Calculated properties

We ran G0W0@r²SCAN, with the vacuum from r²SCAN on the (001) surface plane of Ruddlesden-Popper Ba₂ZrO₄ and found that its G0W0 electron affinity of the most stable surface is -0.10 eV and its ionisation energy of the most stable surface (G₀W₀) is 5.09 eV.
We ran r2SCAN meta-GGA on the (111) surface plane of Hf₂TiSi₂ (space group P4/mbm) and found that its γ_surf is 2.2 J/m2.
When ZrVP (space group Pnma) is calculated with GGA-PBEsol, the calculated energy band gap is 0.0 eV.
When monoclinic NiP₂ (space group C2/c) is calculated with the study of doping limits (r²SCAN+rVV10, against HSE06's band edges), the n-type pinning energy below the CBM is -1.17 eV and the p-type Fermi level limit above E_v is -0.75 eV.
We ran GGA-PBEsol on HfCoP (space group Pnma) and found that its incompressibility is 225 GPa.
When Ba₄Ga₆O₁₃ (space group Iba2) is calculated with HSE06 hybrid DFT, the net spin moment is 0.0 μB/atom.
When Sr₃Pt₂ (space group R3̄) is calculated with r²SCAN+rVV10, the crystallographic density D_x is 7.44 g/cc, the signed distance to the hull of all other phases (positive above) is -15 meV per atom, the crystal binding energy relative to isolated atoms is 4.38 eV/atom and the Fermi-level density of states is 0.39 per eV per atom.
We ran r²SCAN+rVV10 on Ba₂MgCl₆ (space group P2₁/c) and found that its volume per atom is 27 Å³/atom.
We ran r2SCAN meta-GGA on CuPt-ordered Ga₂AsP and found that its volume per atom is 21 Å³/atom.
We ran r2SCAN meta-GGA on GeMoO2 (space group R-3m) and found that its volume per atom is 12 Å³/atom.
We ran r²SCAN+rVV10 on Ti₂WIn (space group Fm3̄m) and found that its shear modulus μ is 54 GPa and its Young's modulus is 147 GPa.
We ran r2SCAN meta-GGA on a neutral Zn vacancy defect in Hg₂ZnTe₃ (space group Cc) (Zn-rich) and found that its E_form is 1.9 eV.
We ran r2SCAN meta-GGA on Ti₈C₃N (space group R3̄m) and found that its volume per atom is 13 Å³/atom.
We ran HSE06 hybrid DFT on Ba₃Ti₃O₈ (space group C2/m) and found that its net spin moment is 0.0 μB/atom.
We ran r2SCAN meta-GGA on ScTe (space group P63/mmc) and found that its incompressibility is 69 GPa.
We ran r2SCAN meta-GGA on KTbS2 (space group R-3m) and found that its electron effective mass is 0.55 m₀.
We ran RPBE on the (100) surface plane of Pt₃O₄ (space group Pm3̄n) and found that its RPBE-calculated adsorption energy E_ads for OH is 0.90 eV, its RPBE-calculated adsorption energy E_ads for OOH is 4.24 eV and its OH adsorption energy minus OOH adsorption energy using the RPBE functional is -3.339 eV.
When the (111) surface plane of Heusler Ni₂ZrGa (spin-unpolarized) is calculated with r²SCAN+rVV10, the γ_surf is 2.2 J/m2.
When SrLa₂O₄ (space group Fd3̄m) is calculated with HSE06 hybrid DFT, the calculated energy band gap is 5.2 eV.
We ran r²SCAN+rVV10 on a N interstitial defect in HgSn₃SbP (space group P2₁/m) and found that its E_bind (single N interstitial) is -0.31 eV, its V(host + one N atom) − V(host) is 15.7 Å^3 and its net spin moment change of the simulation cell after inserting one nitrogen atom is 0.00 μB.
When Cd₄TeSeS₂ (space group I4̄2m) is calculated with r²SCAN+rVV10, the ΔH_f is -0.7 eV/atom.
We ran r2SCAN meta-GGA on LiTaO₃ (space group Pnma) and found that its crystallographic density D_x is 7.72 g/cc, its signed distance to the hull of all other phases (positive above) is 111 meV per atom and its crystal binding energy relative to isolated atoms is 6.45 eV/atom. As measured, LiTaO3 (3m, R3c) has a density of 7.45 g/cm³ (single crystal).
We ran r²SCANh on Bi₈Cd₁₆Sb₇AsO₄₈ (space group R3) and found that its calculated SOC-corrected band gap is 3.03 eV and its crystallographic density D_x is 7.90 g/cc.
When the (101̄2) surface plane of Fe₃Al₂Ge (space group P3̄m1) is calculated with r2SCAN meta-GGA, the γ_surf is 1.5 J/m2.
When Ho₂Hf₂O₇ (space group Fd3̄m) is calculated with r2SCAN meta-GGA, the incompressibility is 187 GPa.
When a Ni interstitial defect in BaSn₃O₄ (space group P6̄2c) is calculated with the study of a defect (r²SCAN, against HSE06's band edges), the defect formation energy at mid-gap under the most favorable growth conditions is 2.00 eV and the interstitial formation energy at mid-gap (elemental reference) is 1.58 eV.
When Y₂₄Cu₇RuO₄₈ (space group P1) is calculated with r²SCAN+U, the incompressibility is 150 GPa.
We ran r2SCAN meta-GGA on Fe₁₃Ag₃ (space group P4/mmm) and found that its max. atomic moment is 2.98 μB, its saturation magnetisation μ_0M_s is 2.03 T, its spin polarization ratio at the Fermi energy (absolute value) is 69 % and its lowest energy among non-FM spin configurations, referenced to FM is 78 meV per magnetic atom.
When the (310) surface plane of Sm₂ErGa₂ (space group P4/mbm) is calculated with r2SCAN meta-GGA, the γ_surf is 1.2 J/m2.
We ran r2SCAN meta-GGA on VFe (space group Fd-3m) and found that its calculated energy band gap is 0.0 eV.
We ran r2SCAN meta-GGA on the (301) surface of Ta8Zn (space group I4/mmm) and found that its work function is 4.8 eV.
We ran r2SCAN meta-GGA on HgBe₂Se₃ (space group Cmc2₁) (spin-unpolarized) and found that its crystallographic density D_x is 6.16 g/cc and its crystal binding energy relative to isolated atoms is 3.29 eV/atom.